Calculations on Li2Ni3TeO8 [C2/m] with r2SCAN+U yield a mean atomic volume of 10.3 Å³/atom.
Calculations on Gd2H2I3Br [P3m1] with r2SCAN+rVV10 yield a mean atomic volume of 25.9 Å³/atom.
Calculations on LaNi2B2 [C2/c] with DFT-r2SCAN yield a mean atomic volume of 13.1 Å³/atom.
With r2SCAN+U, we obtain for Mn2ZrF8 [C2/m] a mean atomic volume of 13.2 Å³/atom.